First-principles data

compound  method  work of separation [J/m²]  shortest distance across [Å]  interface dipole [eV]
cubic GeTe(110)/t-HfO<sub>2</sub>(100) junction  r²SCAN+rVV10  0.719  1.89  1.35
Na<sub>2</sub>Se(111)/Al<sub>4</sub>C<sub>3</sub>(0001) junction  r²SCAN+rVV10  0.371  2.62  -0.853